bare GaN(10-10), Ru atom (bonded to 9 C, and to Ga of the surface) of intact adsorbed RuCp2, coverage 1.01 per nm²
functional: r2SCAN on r2SCAN+rVV10 geometries
remark: partly dissociated, with a bond stretched by over 18%
ground-state Bader charge of Ru: 0.43 e
Bader charge of Ru with the core hole (hole charge included): 0.15 e
adsorbate Bader electron gain in the core-hole state (overstates charge transfer): 0.38